{"formula": "Ge on Si's site with added H near the interface of nitrided SiO2 on the polar faces of 4H-SiC", "case": "3.2 Å into the 4H-SiC from interface 1, the Si face, (0001), of 4H-SiC against nitrided SiO2", "xc": "TASK", "remark": "one site in one model; a metastable level in HSE06; the same calculation in HSE06 missed its lab check", "transition level above valence band of 4H-SiC (+1/0) [eV]": 1.90, "transition level above valence band of 4H-SiC (0/-1) [eV]": 1.64}
{"formula": "C on Si's site near the interface of Al2O3 on 4H-SiC(0001)", "case": "1.0 Å into the 4H-SiC from interface 1, the Si face, (0001), of 4H-SiC against Al2O3, at a site bonded to 3 C + 1 O", "xc": "r2SCAN meta-GGA", "remark": "one site in one model; one charge is only metastable; includes a wider rearrangement of the stack; the same calculation in HSE06 missed its lab check", "transition level above valence band of 4H-SiC (+2/+1) [eV]": -0.55, "transition level above valence band of 4H-SiC (+2/0) [eV]": -0.52, "transition level above valence band of 4H-SiC (+1/0) [eV]": -0.50, "transition level above valence band of 4H-SiC (0/-1) [eV]": 3.00}